First-principles data

BiTeCl (Pnma)
functional: r2SCAN+rVV10
density: 6.71 g/cm³
cohesive energy: 2.82 eV/atom

Y5PdTe4 (I4/m)
functional: DFT-r2SCAN
density: 6.12 g/cm³
energy above competing phases: 25 meV/atom
cohesive energy: 4.78 eV/atom
states at Fermi level: 0.61 per eV per atom

S2SnSr (P3_1)
functional: r2SCAN+rVV10
density: 4.22 g/cm³
cohesive energy: 4.35 eV/atom

RbNaTa2O6 (R3m)
functional: DFT-r2SCAN
density: 7.37 g/cm³
energy above competing phases: 32 meV/atom
cohesive energy: 6.32 eV/atom

BaH2Se2 (C2/c)
functional: r2SCAN+rVV10
density: 4.04 g/cm³
energy above competing phases: 86 meV/atom
cohesive energy: 3.36 eV/atom

XeCl2 (P42/mnm)
functional: r2SCAN+D3
density: 2.31 g/cm³

Tl2ReNCl4 (P4mm)
functional: rev-vdW-DF2
density: 5.83 g/cm³
energy above competing phases: 78 meV/atom

CaIn4Pd (Pmma)
functional: DFT-r2SCAN
density: 7.08 g/cm³
energy above competing phases: 59 meV/atom
cohesive energy: 3.11 eV/atom
states at Fermi level: 0.34 per eV per atom